DFT results

Crystal & Symmetry & System & Method & Remark & Result \\
\hline
Si-terminated NbSi2(10-12) slab with adsorbed cyclo[CH(SiCl3)CHCHCHCH] & - & - & RPBE//rev-vdW-DF2 & the same calculation in rev-vdW-DF2 missed its lab check & adsorption energy (negative if bound) -0.03 eV; formation energy (against HCl(g), SiH4(g), CH4(g) and H2(g)) 4.49 eV \\
4H-SiC & P63mc & interstitial Fe, with the pure elements as reservoirs & HSE06 hybrid DFT & a lower state may be missing; a hybrid suits this metal reservoir poorly; not checked against measurements & formation energy with Fermi level in mid gap 5.02 eV; most stable charge with Fermi level in mid gap 1 e; formation energy with Fermi level at valence band top (charge +2) 2.53 eV; formation energy with Fermi level at valence band top (charge +1) 3.45 eV; formation energy with Fermi level at valence band top (charge 0) 5.50 eV; formation energy with Fermi level at valence band top (charge -1) 8.08 eV \\
1,3-dimethylimidazol-2-ylidene adsorbed on bare Mo(110) & - & coverage 0.89 per nm², intact & r²SCAN+rVV10 & - & net Bader charge on the adsorbate -1.11 e; work function change on adsorption -1.23 eV \\
amorphous InZnO_x (In/Zn = 1/5) & - & O atom (bonded to 1 In and 3 Zn; 3.78 Å from the defect) at an O vacancy holding one H (charge +1; as H on metal; the missing O was bonded to 4 Zn; nearest metals Zn at 2.0 Å, Zn at 2.1 Å, Zn at 2.2 Å, Zn at 2.6 Å and Zn at 3.6 Å) & r2SCAN meta-GGA & not checked against measurements; a learned potential made the glass; includes a lasting rearrangement of the glass; without the cell's charged background, about 0.2 eV higher per unit of positive charge; with the core hole its sign may differ & initial-state O 1s binding-energy shift (relative to its element's mean in the defect-free film) 0.04 eV; initial-state O 1s binding-energy shift (relative to the same atom without the defect) 0.10 eV \\
La-doped wurtzite Al0.67Sc0.33N with La on 16.7% of cation sites & - & (0001) film at +2% biaxial strain, one quasi-random Al24Sc16La8N48 cell & r2SCAN meta-GGA & not checked against measurements & static permittivity perpendicular to c (at fixed strain) 13.58; static permittivity along c (at fixed strain) 17.91 \\
a-InGaZnO4 model prepared by cooling at 270 K/ps & - & O atom (bonded to 1 In, 1 Ga and 1 Zn at 1.86 to 2.06 Å), defect-free, quenched sample 2 & LAK on r²SCAN geometries & such values missed their lab check; a learned potential made the glass & quadrupole coupling C_Q of ¹⁷O 3.47 MHz \\
vapor-phase conversion of AlF3 and SiH3 into AlF2 and SiH3F by an abstraction mechanism & - & - & PW6B95-D3(BJ)//ωB97X-D3(BJ) & - & reaction enthalpy at 298 K 12.3 kJ/mol \\
ethylenediamine-promoted hydrolytic cleavage of the Si–N bond of SiF3-N(SiH3)2 (a cluster representing silicon nitride) in water & - & 3 further explicit waters, etchant at 1 mol/L, associative path & ωB97M-V/SMD//B3LYP-D4 & this method missed its lab check & Gibbs energy of the reactant complex relative to the separated reactants (25 °C) 23.6 kJ/mol; Gibbs energy of the first intermediate relative to the separated reactants (adduct, 25 °C) 1.7 kJ/mol; Gibbs energy of the second intermediate relative to the separated reactants (adduct, 25 °C) -55.7 kJ/mol; Gibbs energy of the third transition state relative to the separated reactants (Si-O forms and H transfer, 25 °C) -19.0 kJ/mol; Gibbs energy of the third intermediate relative to the separated reactants (adduct, 25 °C) -32.1 kJ/mol; Gibbs energy of the fourth transition state relative to the separated reactants (H transfer, 25 °C) -8.8 kJ/mol \\
(101) surface of α-cristobalite SiO2 with a single-silanol density of 4.9 nm⁻² & - & etch step (*O)SiF3 + MeOH(g) → *OH + SiF3(OCH3)(g) (MeOH breaking the last Si-O back bond; once the site has reacted with 2 HF), 1.63 nm² cell & HSE06-D3(BJ)//r²SCAN+rVV10 with a CCSD(T) cluster correction & not checked against measurements & adsorption energy before reaction (negative if bound) -0.74 eV; reaction energy (from the separated reactants to the separated products) 0.30 eV; reaction energy (from the separated reactants to the adsorbed products, before desorption) -0.32 eV; desorption energy of the gaseous product 0.62 eV \\
amorphous In-Ga-Zn oxide (In:Ga:Zn = 2:1:1) & - & O atom (neighbours Zn at 1.86 Å (which has 3 O), In at 2.21 Å (6 O), In at 2.22 Å (5 O), In at 2.29 Å (5 O); 2.74 Å from the defect) at an O vacancy (charge +1; the missing O was bonded to 3 In and 1 Zn; nearest metals In at 2.0 Å, Zn at 2.1 Å, In at 2.3 Å, In at 2.3 Å and In at 3.7 Å) & HSE06 on r²SCAN geometries & a learned potential made the glass; it may ionize in a larger cell; this form is never the stable one in HSE06 & net s spin on the atom (in its PAW sphere) 0.009 electrons; net p spin on the atom (in its PAW sphere) 0.048 electrons \\
polar orthorhombic (Pca21) HfO2 with Al on 12.5% of the cation sites and compensating vacancies on 3.12% of the O sites, with the dopants filling adjacent cation planes in turn, normal to the polar phase's a axis & - & stress-free, Hf28Al4O62 cell, single domain, axis 1 the long one and 3 along the polarization as counted from fluorite & DFT (PBEsol) & not checked against measurements & elastic constant C11 272 GPa; elastic constant C22 355 GPa; elastic constant C33 350 GPa; elastic constant C23 115 GPa; elastic constant C13 76 GPa; elastic constant C12 108 GPa \\
tetragonal P42/nmc HfO2 with Te substituting 12.5% of the cations & - & stress-free, one quasi-random Hf28Te4O64 cell & r2SCAN meta-GGA & not checked against measurements; the tetragonal cell is distorted, and is tetragonal only on average & mean optical permittivity 4.81 \\
bare (-111) surface of monoclinic HfO2 & - & surface Hf atom (bonded to 6 O, and to Cl of the adsorbate; 1.3 Å below the adsorbate-free surface's top heavy atom) beside reacted HCl (split into Cl (on Hf) and H (on O)), coverage 0.76 per nm² & r²SCAN+rVV10 & other products may be lower & shortest bond length Hf-O 2.05 Å; longest bond length Hf-O 2.22 Å; bond length Hf-Cl (to the adsorbate) 2.54 Å \\
Ti(0001) with 7.6 F per nm² on its terrace & - & etch step *TiF + *F → TiF2(g) (the Ti is an adatom, and takes F from the terrace), 1.19 nm² cell & RPBE//r²SCAN+rVV10 & not checked against measurements; its electronic state is in doubt; r2SCAN+rVV10's magnetism here may be an artefact; the open-shell product is less sure & desorption energy of the gaseous product 2.90 eV; desorption energy of the gaseous product (from its lowest adsorbed form found) 3.00 eV \\
N(CH3)2/ZrSi2(021) adlayer (Si-terminated substrate, axes c < a < b) & - & 0.92 nm² cell & RPBE//rev-vdW-DF2 & not checked against measurements & mean formation energy per adsorbate (1.1 per nm², against CH4(g), NH3(g) and H2(g)) 1.70 eV; mean formation energy per adsorbate (2.2 per nm², against CH4(g), NH3(g) and H2(g)) 2.09 eV; mean formation energy per adsorbate (3.3 per nm², against CH4(g), NH3(g) and H2(g)) 2.19 eV; mean formation energy per adsorbate (4.4 per nm², against CH4(g), NH3(g) and H2(g)) 2.39 eV; mean formation energy per adsorbate (5.5 per nm², against CH4(g), NH3(g) and H2(g)) 2.77 eV \\
NBN* → BN* + N* on Ir(211) & - & - & harmonic transition-state theory on RPBE//rev-vdW-DF2 & the barrier may be too low, as DFT didn't follow the whole path & log10 of the forward rate constant in s⁻¹ (200 °C) 7.5; log10 of the forward rate constant in s⁻¹ (300 °C) 8.5; log10 of the forward rate constant in s⁻¹ (400 °C) 9.1; log10 of the backward rate constant in s⁻¹ (300 °C, per site at unit coverages) -2.1 \\
acetylacetone (enol) adsorbed on Si(110), with one H on each top Si atom & - & coverage 0.80 per nm², reacted: C5H9O2 (with H from the surface, on Si), 1 C-H bond opened and 1 C-H bond formed & ωB97M-V//r²SCAN+rVV10 & not checked against measurements; other products may be lower & reactive adsorption energy from the gas (negative if exothermic) -1.30 eV \\
zinc blende GaP & F-43m & N incorporated on the P sublattice (NP) & HSE06 hybrid DFT & a charge may not be stable & highest stable charge 0.00 e; lowest stable charge -1 e \\
amorphous GaZnO_x (Ga/Zn = 1/5) & - & Zn atom (bonded to 4 O; 3.44 Å from the defect) at an O vacancy (charge 0; the missing O was bonded to 4 Zn; nearest metals Zn at 1.5 Å, Zn at 1.7 Å, Zn at 2.0 Å, Zn at 2.1 Å and Zn at 2.8 Å) & r2SCAN meta-GGA & such values missed their lab check; a learned potential made the glass & quadrupole coupling C_Q of ⁶⁷Zn 18.7 MHz; field-gradient asymmetry η 0.64 \\
reaction Ru(C6H6)(chd)* + O* → Ru(chd)* + cyclo[CH(O)CHCHCHCHCH]* on Ru(10-15) & - & chd: 1,3-cyclohexadiene & optB88-vdW//rev-vdW-DF2 & this method puts whole depositions too far uphill & reaction energy (each species adsorbed separately) -0.67 eV \\
monoclinic Ga2O3 & - & Cu incorporated on the Ga sublattice (CuGa), in its lowest form at each charge & r2SCAN meta-GGA & the supercell may bias an open shell's anisotropy; not checked against measurements & slope of the formation energy with tensile biaxial strain in the (001) plane (charge 0) 16 meV/%; slope of the formation energy with tensile strain under uniaxial stress along [100] (charge 0) 6 meV/% \\
CH3CHO(a) → CH3CO(a) + H(a) on RhAl(110)-Al/Rh & - & - & RPBE//rev-vdW-DF2 & not checked against measurements & reaction energy (each species adsorbed separately) -0.58 eV \\
gaseous ZnCl2(PH3) & - & name: dichloro(phosphine)zinc & ωB97X-D3(BJ) & - & zero-point energy 0.795 eV; lowest harmonic wavenumber 38 cm-1; highest harmonic wavenumber 2534 cm-1 \\
CH2NCH(a) → CHNCH(a) + H(a) on IrAl(110)-Al/Ir & - & - & r²SCAN+rVV10//rev-vdW-DF2 & not checked against measurements & reaction energy (each species adsorbed separately) -0.51 eV \\
Rh & Fm-3m & substitutional Al (AlRh), 108-site supercell & r2SCAN meta-GGA & - & Bader charge of Al 2.07 e; shortest Al-Rh distance 2.68 Å; displacement of Al off the lattice site 0.00 Å; coordination number of Al 12; relaxation volume -0.2 Å³; isotropic value of the elastic dipole tensor -0.4 eV \\
single Re atom on free-standing ML 1T-SnS2 with a top-bottom S vacancy pair at the shortest possible separation & - & - & rev-vdW-DF2 on r²SCAN+rVV10 geometries & the same calculation in r2SCAN+rVV10 missed its lab check; the top is a crossing of two electronic states; a second code binds it more weakly & energy relative to the free atom (at the transition state for passing through) -4.81 eV \\
gas-phase reaction P(nPr)Cl2 → PCl2 + nPr & - & - & ωB97M(2)//PBE0-D3(BJ) & - & bond dissociation enthalpy at 298 K 295.9 kJ/mol \\
single gas-phase pair of neutral Ti and Mn atoms & - & lowest electronic state found, the interaction energy over the bare nuclei's repulsion & scalar-relativistic r²SCAN & not checked against measurements; r2SCAN's free Ti atom has a configuration that isn't the lowest in CCSD(T) & screening function (1.4 Å apart) 0.000334; screening function (1.5 Å apart) 3.88e-05; screening function (1.6 Å apart) -0.000160; screening function (1.8 Å apart) -0.000304 \\
gas-phase reaction Si(OCH3)3(CH2CH2CH3) + cyclo[NHSiH2NHSiH2] → Si(OCH3)2(CH2CH2CH3)(cyclo[NSiH2NHSiH2]) + CH3OH & - & second reactant: a molecular model of a silazane ring of two Si; surface modeled: silicon nitride & r²SCAN-D4//ωB97X-D3(BJ) & not checked against measurements; a structure keeps a stray imaginary mode & activation enthalpy at 298 K (from separated reactants, singlet path) 106.9 kJ/mol \\
gaseous AlMe2(NEtMe) & - & name: (ethylmethylamido)dimethylaluminium & ωB97X-D3(BJ) & - & zero-point energy 4.980 eV \\
alpha-Al2O3 & R-3c & P incorporated on the Al sublattice (PAl), charge -3, spin 1/2, about C1 symmetry, nucleus: P with 2 O at 1.87 to 1.94 Å, part of the defect and with the most spin & HSE06 hybrid DFT & this charge is never the stable one; the isotropic part lacks core polarization & isotropic ³¹P hyperfine coupling a 57.0 MHz; axial ³¹P hyperfine coupling b (A∥ = a + 2b) 262 MHz \\
gaseous SiBr2 & - & name: dibromosilylene & ωB97M-V//ωB97X-D3(BJ) & - & Si 3p share of the extra electron's orbital in the relaxed anion 83 %; Br 4p share of the extra electron's orbital in the relaxed anion 14 %; root-mean-square radius of the extra electron's orbital in the relaxed anion 2.0 Å \\